Computed values

crystal & space group & system & method & remark & result & lab value \\
\hline
α-cristobalite SiO2 & P41212 & (001) surface, 12.4 Å film & HSEsol & - & calculated VBM–CBM gap 5.38 eV & bulk SiO2 (amorphous, fused silica): band gap = 9.0 eV (298 K) \\
La3ScIn2 & P-3m1 & (10-10) surface, 4.8 Å film & GGA-PBE & - & average distance from each atom to its closest neighbor 3.272 Å; slab thickness between the outermost nuclei 3.433 Å; minimum interatomic distance 3.209 Å & - \\
CuNi & - & (11-20) surface slab, about 7 Å thick ({110} on the underlying cubic axes), with Ag for the outermost Cu & LDA & - & WF 4.44 eV & - \\
TaInS$_{2}$Se$_{2}$ & P2$_{1}$/c, No. 14 & As at the S position (AsS), 25% As & revPBE & doubtful: the average over energy may be far from the value at the Fermi level itself, and can even change the other way & DOS within ~0.4 eV of E$_{F}$ 0.338 states/eV per atom & - \\
TaN (10-10) surface & P-62m, No. 189 & 16.5 Å film & AM05 & - & DOS within ~0.2 eV of E$_{F}$ 0.237 states/eV per atom & - \\
Al3GaN4 & Pm-3m & - & HSE & doubtful: it includes the strain energy of another functional's geometry & AlN–GaN mixing energy (Fm-3m endmembers as reference) 29.59 meV atom⁻¹ & - \\
In$_{2}$CTe & R3m, No. 160 & - & PET-OMAD-S+D3(BJ) (machine-learned potential) & - & min. optical phonon freq. at Γ (imag. as negative) 51.92 1/cm & - \\
GaInPSb (11-20) surface & P3m1, No. 156 & 6.3 Å film & r²SCAN & - & E$_{vac}$ − E$_{CBM}$ 4.40 eV & - \\
Nb$_{2}$CN (110) surface & P4/mmm, No. 123 & 4.4 Å film & GGA-PBEsol & - & WF 3.35 eV & - \\
Al$_{3}$Ga$_{2}$InAs$_{6}$ & P1, No. 1 & Cd at the Ga position (CdGa) (site 1 of 2), 1 in 4 & GGA-PBEsol & - & lattice parameter a 4.082 Å; lattice parameter b 7.031 Å; c-axis length 10.82 Å; mean distance between the dopant and its 4 nearest neighbours 2.597 Å; per-atom volume change ΔV/V$_{0}$ 1.370 % & - \\
BAs & - & Ge at the As position (GeAs) in a sheet, 1 in 16 & GGA-PBE & - & WF 5.01 eV & - \\
ordered Ga$_{0.75}$Al$_{0.25}$As (010) surface & Cm, No. 8 & 10.2 Å film & HSE06@PBE & - & E$_{vac}$ − E$_{CBM}$ 3.67 eV & - \\
AlInSTe$_{2}$ & - & I at the Te position (ITe) (6-fold site) in a sheet, 7.14% I & GGA-PBE & - & DOS within ~0.4 eV of E$_{F}$ 0.267 states/eV per atom & - \\
zinc-blende GdO (110) surface & - & 5.7 Å film & GGA-PBE & not the ground state & WF 2.83 eV & - \\
SnTiSe$_{4}$ & P2/m, No. 10 & - & LDA & - & DOS within ~0.2 eV of E$_{F}$ 0.312 states/eV per atom; Hill-averaged shear modulus G$_{H}$ 18.54 GPa; modulus of elasticity (Hill average) 48.39 GPa & - \\
TaAsP (100) surface & C2/m, No. 12 & 15.9 Å film & GGA-PBEsol & - & calculated VBM–CBM gap 0.00 eV & - \\